compound  case  functional  remark  transition level above valence band of amorphous In2O3 (+4/+2) [eV]
an O vacancy with added 2 H near the interface of amorphous HfO2 on amorphous In2O3  5.4 Å into the amorphous HfO2 from interface 1  HISS  one site in one model; one charge is only metastable; the passivant doesn't stay bonded at the defect; a nearby site is lower; a lower state of another sort isn't counted; the same calculation in HSE06 missed its lab check  3.06